First-principles data

Task: estimate the r2SCAN result for the (010) surface of CaAg10Zn2 [Fmmm].
Answer: electron work function 4.11 eV

Q: What does r2SCAN give for Sr2Au6Ge3 [P-62m]?
A: The volume is 21.8 Å³ per atom.